Simulation summary

We ran r²SCAN on BaSrCaAg3O6 (Cm) and found that its theoretical density is 6.279 g/cm3, its nearest-neighbor distance averaged over all atoms is 2.225 Å, its unit-cell edge length a is 9.197 Å, its lattice constant b is 5.942 Å, its unit cell dimension c is 6.768 Å and its angle β between the conventional lattice vectors a and c is 101.8 deg.